First-principles data

| Formula | Space group | Theory | Formation enthalpy [eV/atom] |
|---|---|---|---|
| Al3 Mo1 Sc2 | R-3m, #166 | r²SCAN-L | -0.46 |